With r2SCAN ΔSCF on r2SCAN+rVV10 geometries, we obtain for a surface Ni atom (bonded to 4 Si, and to Cl of the adsorbate; 0.1 Å above the adsorbate-free surface's top heavy atom; one of 2 alike) beside intact adsorbed MoCl5 on bare NiSi(010), in the setting Pnma, whose b is the shortest axis (coverage 0.89 per nm²) (remark: its lab check passed, but had no case like this; the thin slab distorts; the surface is metastable, as it has a lower form; partly dissociated, with a bond stretched by over 18%; its calibration, in a metal, may not carry over; at best metastable, as a reacted form is lower) a core-level Ni 2p3/2 binding energy (from the Fermi level, calibrated to one measured line) of 852.85 eV. Calculations on the reaction Mo(NtBu)2(NMe2)* + H2 → MoH(NtBu)(NHtBu)(NMe2)* on non-crystalline SiO₂ with 4.1 OH groups per square nanometre and Mo(=NtBu)2(NMe2) grafted onto O by dimethylamine elimination between Mo(=NtBu)2(NMe2)2 and a surface O-H group (supercell area of 1.45 nm²) with r2SCAN+rVV10 (remark: one patch of a glass that a learned potential made; the slab has a lower form) yield a Bader charge of the reacting Mo atom at the transition state of 2.36 e and a Bader charge of the reacting N atom at the transition state of -1.16 e. With LAK on r2SCAN geometries, we obtain for a Zn atom (neighbours O at 2.00, 2.01, 2.08, 2.21 and 2.35 Å; H at 1.81 Å; nearest metal Zn at 3.01 Å; 1.81 Å from the defect) at interstitial H (charge 0; as H on metal; nearest metals Zn at 1.8 Å, Zn at 1.8 Å, Zn at 1.9 Å, Zn at 2.8 Å and In at 3.2 Å) in amorphous indium zinc oxide with an atomic In:Zn ratio of 1:2 (remark: a learned potential made the glass; the isotropic part lacks core polarization; this form is never the stable one in HSE06) an isotropic ⁶⁷Zn hyperfine coupling of -18.2 MHz, a principal ⁶⁷Zn hyperfine value (smallest in size) of -5.7 MHz, a principal ⁶⁷Zn hyperfine value (middle in size) of -18.7 MHz and a principal ⁶⁷Zn hyperfine value (largest in size) of -30.1 MHz. Calculations on one In atom on suspended single-layer 1H-MoSe₂ with one O substituting for Se on the upper side with HSE06+rVV10 on r2SCAN+rVV10 geometries (remark: not checked against measurements) yield a barrier to pass through the sheet from where it lands (from above) of 4.80 eV and a barrier to pass through the sheet from where it lands (from below) of 4.30 eV. Calculations on Cl substituting for Si at the metastable form of the coincidence interface of C54 TiSi2(001) with N-terminated wurtzite AlN(000-1) (substituting on the most compressed Si site, one solute atom per 0.79 nm², matched at 4:9 surface cells, rotated by 0.1°, AlN strained by 2.5% and 1.9%, with a the shortest axis and c the longest) with r2SCAN (remark: not checked against measurements; an idealized interface, with no sites tried inside the AlN; the clean interface may be only metastable) yield a segregation energy from a substitutional site in bulk TiSi2 (negative if bound) of -0.16 eV. With optB88-vdW//r2SCAN+rVV10, we obtain for the reaction RuO4 → RuO4* (between the inhibitors) at a full inhibitor layer of butylphosphonic acid (bound by BuPO3H2 → PC4H10O3* + ½ H2; 5.7 per nm²), less one molecule per cell, on Ru (0001), bare (supercell area of 1.57 nm²) (remark: not checked against measurements; other bonds change too; the adsorbed precursor is ionized, so this holds only at about one per cell; the reference layer relaxed to a lower form; the top may be a constrained point on the way into the layer) an activation barrier (from the adsorbed state) of 0.17 eV. Calculations on a free-standing (111) slab, 4.97 nm thick, of NiSi₂ (nickel disilicide) (Fm-3m) (48 atomic planes, both surfaces ending in Si 0.78 Å above the adjacent Ni plane as cut) with r2SCAN yield a relaxed interlayer spacing (layers 1 and 2 from the top) of 0.707 Å, a relaxed interlayer spacing (layers 2 and 3 from the top) of 0.694 Å and a relaxed interlayer spacing (layers 3 and 4 from the top) of 1.590 Å. With r2SCAN, we obtain for the 7 In atoms in amorphous In-Ga-Zn-O (In:Ga:Zn = 1:3:6) (quenched, defect-free, sample ID 4) (remark: such values missed their lab check, which had only other elements; a learned potential made the glass) a mean size of the quadrupole coupling C_Q of ¹¹⁵In (over all) of 263 MHz, a mean size of the quadrupole coupling C_Q of ¹¹⁵In (over the 3 bonded to 5 O) of 254 MHz and a mean size of the quadrupole coupling C_Q of ¹¹⁵In (over the 4 bonded to 6 O) of 270 MHz. With harmonic transition-state theory on RPBE//rev-vdW-DF2, we obtain for the reaction OCHNCHC(O)O* → CHNCHO* + CO2* on Cu(111) a log10 of the forward rate constant in s⁻¹ (200 °C) of 7.6, a log10 of the forward rate constant in s⁻¹ (300 °C) of 8.8, a log10 of the forward rate constant in s⁻¹ (400 °C) of 9.7 and a log10 of the backward rate constant in s⁻¹ (300 °C, per site at unit coverages) of 3.5. Calculations on the reaction S-H* + SiMe3(NMe2) → S-SiMe3* + HNMe2 (first ligand exchange) on SH/H-terminated Ge(100)-(2×1), one of each per dimer, with all SH groups on the same side of the dimer row (surface supercell of 1.28 nm²) with r2SCAN+rVV10 (remark: this method missed its lab check on barriers; a barrierless path may exist; a lower path may exist; the saddle covers only part of the step) yield an activation barrier (from an intermediate) of 0.74 eV, a transition-state energy (relative to the separated reactants) of 0.00 eV, a reverse barrier (from the adsorbed products) of 0.81 eV and an overall barrier (largest rise from any state to a later one, desorption included) of 0.74 eV. Calculations on C_Si-Oᵢ in 4H-silicon carbide (4H polytype, charge 0, on the Si site with 4 C at 1.88 to 1.89 Å and the C site with 4 Si at 1.88 to 1.90 Å, atom: Si with 1 O at 1.61 Å and 3 C at 1.84 to 1.85 Å, 1.6 Å from the defect) with r2SCAN ΔSCF (remark: such values missed their lab check; the frozen core may make Si's shifts 10 to 20% too large) yield a core-level Si 2p binding-energy shift (relative to the same site in the perfect crystal) of 0.25 eV, a core-level Si 2p binding-energy shift (relative to the mean over Si's sites in the perfect crystal) of 0.27 eV, an initial-state part of the Si 2p shift (relative to the same site in the perfect crystal) of 0.09 eV and a final-state (screening) part of the Si 2p shift (relative to the same site in the perfect crystal) of 0.16 eV. With ωB97M-V/SMD//B3LYP-D4, we obtain for Si-O bond breaking by OH⁻(aq) in SiO₂ modeled as a Si(OH)₂F-OSiH₃ cluster (no further explicit waters, etchant at 1 mol/L, associative path) (remark: this method missed its lab check; with so few waters the separated reactants lie too high, so the etchant seems too reactive) a Gibbs energy of the reactant complex relative to the separated reactants (25 °C) of -66.6 kJ/mol, a Gibbs energy of the first transition state relative to the separated reactants (Si-O forms and H transfer, 25 °C) of -13.1 kJ/mol, a Gibbs energy of the intermediate relative to the separated reactants (adduct, 25 °C) of -81.4 kJ/mol, a Gibbs energy of the second transition state relative to the separated reactants (Si-O breaks, 25 °C) of -36.9 kJ/mol and a Gibbs energy of the product complex relative to the separated reactants (25 °C) of -60.0 kJ/mol. With rev-vdW-DF2//r2SCAN+rVV10, we obtain for the removal of one surface atom as HfBr4(g) on amorphous HfO₂ with an initial OH coverage of 6.7 nm⁻², after substitution of 6.7 OH/nm² by Br (cell area 1.20 nm²) (remark: not checked against measurements; a rebuilt layer, which a real surface needn't reach; an upper bound; one patch of a glass that a learned potential made) a removal energy (at the easiest site found, with any ligands taken from the surface) of 3.32 eV. Calculations on Fe on Si's site in Si2N2O (Cmc21) (charge -1, spin 5/2, about C1 symmetry, nucleus: Si with 1 O at 1.58 Å and 3 N at 1.73 to 1.74 Å, 3.18 Å from the atom with the most spin) with DD-PBE0 on HSE06 geometries (remark: the isotropic part lacks core polarization) yield an isotropic ²⁹Si hyperfine coupling a of -4.70 MHz and an axial ²⁹Si hyperfine coupling b (A∥ = a + 2b) of -0.76 MHz. With optB88-vdW//rev-vdW-DF2, we obtain for Ir(CH3C(O)CC(CH3)O)(acac)2 adsorbed on Ir(111) (acac: acetylacetonate) (remark: the same calculation in rev-vdW-DF2 missed its lab check) a formation energy (against Ir(s), CH4(g), H2O(g) and H2(g)) of 14.03 eV. Calculations on an Y_In center in ZnInGaO₄ (indium gallium zinc oxide) (R3m) (using elemental reference phases for the atomic chemical potentials) with r2SCAN with HSE06 band edges (remark: not checked against measurements) yield a formation energy with Fermi level in mid gap of -4.67 eV and a most stable charge with Fermi level in mid gap of 0.00 e. With HSE06 (relaxed in HSE06), we obtain for one N atom replacing one O atom in amorphous In-Ga-Zn oxide (In:Ga:Zn atomic ratio 1:3:2) (replacing O that had bonds to Ga (1.84 and 2.01 Å) and Zn (1.98 and 2.16 Å), n-type limit (EF at CBM), ½N₂ and ½O₂ reservoirs) (remark: a learned potential made the glass; not checked against measurements, and a related check on crystals missed; one site in one model) a formation energy (charge +1) of 5.30 eV, a formation energy (charge 0) of 4.60 eV and a formation energy (charge -1) of 3.14 eV. Calculations on [MoO₃(H₂SiO₄)]2- (solvent: water) (tetrahedral, singlet, ligand bound by 1 O, protonated at O ×2; ligand, in any protonation state: silicate) with ωB97M-V/SMD//B3LYP-D4 with 12 explicit outer waters yield a total intrinsic atomic orbital charge on the outer waters of -0.41 e. With vdW-DF2, we obtain for adsorbed COS on clean CoSi₂(111) with a Si–Co–Si triple layer as the outermost layer (coverage 0.91 per nm², reacted: split into CO (on Co) and S (on Co and Si), 1 S-C bond opened) (remark: not checked against measurements; other products may be lower) a reactive adsorption energy from the gas (negative if exothermic) of -1.47 eV. Calculations on H2O adsorbed on a full inhibitor layer of bis(dimethylamino)dimethylsilane (bound by SiMe2(NMe2)2 + H* → SiC4H12N* + C2H7N; 1.8 per nm²) on OH-terminated amorphous Al₂O₃ (7.2 OH nm⁻²) (supercell area of 1.11 nm²) with transition-state theory on rev-vdW-DF2//r2SCAN+rVV10 (remark: r2SCAN+rVV10 missed its lab check on layers' densities and losses; one patch of a glass that a learned potential made; the slab has a lower form) yield a Arrhenius activation energy of molecular desorption (250 °C) of 0.59 eV, a log10 of the rate constant of molecular desorption in s⁻¹ (150 °C) of 9.9, a log10 of the rate constant of molecular desorption in s⁻¹ (250 °C) of 11.2, a log10 of the rate constant of molecular desorption in s⁻¹ (350 °C) of 12.1 and a log10 of the rate constant of molecular desorption in s⁻¹ (450 °C) of 12.8. With B2GP-PLYP-D3(BJ)//ωB97X-D3(BJ), we obtain for gaseous RhCp(C2H4) (name: (cyclopentadienyl)(ethylene)rhodium) an electronic energy of the triplet relative to the singlet of 0.55 eV. Calculations on Si at the Σ5 (310)[001] symmetric tilt grain boundary in fcc Rh (one solute atom per 0.91 nm²) with r2SCAN (remark: only its sign was checked against measurements) yield a Rice-Wang change in the work of separation per solute atom (negative if embrittling) (solute at its most stable site on either fracture surface) of -0.45 eV and a change in the work of separation per area (solute at its most stable site on either fracture surface) of -0.08 J/m². Calculations on interstitial H in amorphous In-Ga-Zn oxide (In:Ga:Zn = 4:2:3) (mean over samples) with HSE06 + transition-state theory with r2SCAN prefactors (remark: a learned potential made the glass; the activation energy is too high, to judge by measurements) yield a log10 of the defect's diffusivity in cm²/s (charge +1, at 100 °C) of -20.1, a log10 of the defect's diffusivity in cm²/s (charge +1, at 200 °C) of -16.0, a log10 of the defect's diffusivity in cm²/s (charge +1, at 300 °C) of -13.3 and a log10 of the defect's diffusivity in cm²/s (charge +1, at 400 °C) of -11.4. With ωB97M-V//r2SCAN+rVV10 with a CCSD(T) cluster correction, we obtain for the reaction SiH2(g) → SiH2* (addition to dangling bonds; the Si atom bridges the two sites) at the two atoms of one dimer (bare Ge and bare Ge) on Si(001)-(2×1) with all other surface sites capped by Cl (surface supercell of 2.36 nm²) (remark: not checked against measurements; a structure isn't fully relaxed) a reaction energy (from the separated reactants to the product) of -3.38 eV. Calculations on a polar Pca2_1 HfO₂(001) slab between two CoAl(110) electrodes held at the same potential (8 cation layers, mismatch taken up by straining the CsCl-type CoAl, abrupt interfaces, no domain walls, P = 0 taken at cubic fluorite) with LDA on r2SCAN+rVV10 geometries (remark: the same calculation in r2SCAN+rVV10 missed its lab check; the electrode is strained by up to 7.3%; includes any change in the interface's bonding) yield a change in the electron barrier on polarization switching (pointing away from the electrode minus toward it) of -0.84 eV. Calculations on the reaction CH3C(CH2)O* → CH3C(CH)O* + H* on N/Ti-terminated TiN(100) with rev-vdW-DF2 (remark: not checked against measurements) yield a reaction energy (each species adsorbed separately) of 1.07 eV. Calculations on an extra Cu atom in borophosphosilicate glass with 3 B and 2 P per 14 Si (charge 0 e, most stable site in each amorphous cell, cell-averaged) with r2SCAN (remark: this method missed its lab check; the glass is a bond-switching model) yield a distance from Cu to its nearest atom of 1.89 Å. With transition-state theory on r2SCAN+rVV10, we obtain for one Xe atom in Si₃₆N₂₂C₂₈H₅₄ model of a-SiCN:H at 39 at% H (remark: not checked against measurements; the glass is a bond-switching model; uncertain by an order of magnitude or more; a real film may be far more permeable) a log10 of the permeability in mol/(m s Pa) (dilute gas, 25 °C, median over 5 cells) of -39.5, a log10 of the permeability in mol/(m s Pa) (dilute gas, 200 °C, median over 5 cells) of -30.3 and a log10 of the permeability in mol/(m s Pa) (dilute gas, 400 °C, median over 5 cells) of -25.5. Calculations on the second transition state in the aqueous cleavage of the Si-O bond of Si(CH3)(OH)2-OH (a cluster model of a low-k organosilicate) by F⁻ (3 further explicit waters, etchant at 1 mol/L, associative path; at this point: Si-O breaks and H transfer) with B3LYP-D4/C-PCM yield a Si-O distance (bond to the leaving group) of 2.454 Å and a magnitude of the imaginary frequency of 136 cm-1. With PBEsol ΔSCF on r2SCAN+rVV10 geometries, we obtain for a Cl atom (bonded to Mo, and to 3 Mo of the surface) of intact adsorbed MoO2Cl2 on bare Mo(110) (coverage 0.89 per nm²) (remark: not checked against measurements; partly dissociated, with a bond stretched by over 18%; at best metastable, as a reacted form is lower) a core-level Cl 2p3/2 binding-energy shift (relative to Cl bonded to Mo in gaseous MoO2Cl2, after adding the adsorbate-free surface's work function) of -2.27 eV. With PW6B95-D3(BJ)//ωB97X-D3(BJ), we obtain for HfF₄ + CH₃ → HfF₃ + CH₃F (abstraction, gas phase) (remark: the same calculation in ωB97M-V missed its lab check on activation energies; strong spin-orbit coupling is left out) an activation enthalpy at 298 K (from separated reactants, doublet path) of 191.5 kJ/mol. Calculations on SiI₂(ads) → SiI(ads) + I(ads) on Si-terminated tetragonal MoSi₂(112) with harmonic transition-state theory on rev-vdW-DF2 (remark: this method missed its lab check on barriers; the surface itself rearranges) yield a log10 of the backward rate constant in s⁻¹ (300 °C, per site at unit coverages) of 9.0.